Simulation summary

Formula	Space group	Functional	Result
Sr7W4O19	#12	r²SCAN	computed Eg (direct) 3.15 eV
gold(III) phosphate (AuPO4)	#15	HSE	computed Eg (direct) 3.53 eV
ThH2Br2	#63	HSE	computed Eg (direct) 0.61 eV
SnGeI4	#13	HSE06+D3	computed Eg (direct) 2.27 eV; computed electronic band gap Eg with SOC included 2.10 eV; calculated density 5.31 g/cm³; E_hull (compound itself excluded from the hull) 8 meV atom⁻¹
LiTl2ScCl6	#225	HSE	computed Eg (direct) 5.28 eV
potassium fluoroselenite (KSeO2F)	#7	HSE	computed Eg (direct) 3.97 eV
HgPSeS2	#2	HSE	computed Eg (direct) 2.48 eV
CaGeSe2	#166	r²SCAN	computed Eg (direct) 1.65 eV
BaBe2Si2O7	Pmn21	HSE	computed Eg (direct) 7.98 eV
silver(I) nitrite (AgNO2)	#44	HSE	computed Eg (direct) 3.37 eV
Mg5BeP4	#164	HSE	computed Eg (direct) 1.45 eV
CaAsO2Cl	#11	HSE	computed Eg (direct) 5.41 eV
rorisite (calcium chloride fluoride)	-	HSE	computed Eg (direct) 7.29 eV
CsLiO	#62	r²SCAN	computed Eg (direct) 3.09 eV
SnSb2Te4	#166	HSE	computed Eg (direct) 0.28 eV
K4MgZnO4	I222	HSE	computed Eg (direct) 4.06 eV; calculated density 3.04 g/cm³
RbPtBr3	C2/m	HSE	computed Eg (direct) 2.84 eV
PtGeS	#29	HSE	computed Eg (direct) 1.96 eV
CsPaO3	#221	HSE	computed Eg (direct) 4.93 eV; computed electronic band gap Eg with SOC included 4.04 eV
β-selenium(IV) oxide	-	HSE	computed Eg (direct) 5.45 eV
trilithium niobate (Li3NbO4)	#59	HSE	computed Eg (direct) 5.26 eV; calculated density 3.53 g/cm³
Rb2Zn(N3)4	#29	HSE	computed Eg (direct) 5.27 eV
LaPSe2S2	#58	r²SCAN+rVV10	computed Eg (direct) 1.76 eV
KBa2NH2	#164	r²SCAN+rVV10	computed Eg (direct) 1.54 eV